Simulation summary

ordered Ba0.5Sr0.5Pt5 in P6/mmm, hexagonal | DFT (PBE) | DOS near EF (about ±0.4 eV) 0.744 states/eV per atom | mixing enthalpy with respect to P6/mmm BaPt5 and P6/mmm SrPt5 3.189 meV atom⁻¹
Al4CuPt in I422, tetragonal, neutral aluminum on the platinum site (Al_Pt), calculated in a cell of 24 atoms | r2SCAN meta-GGA | DOS near EF (about ±0.4 eV) 0.340 states/eV per atom